Computed values

## ordered AlP₀.₂₅As₀.₅Sb₀.₂₅ in R3m, rhombohedral
HSE06 results
computed bandgap energy: 1.1 eV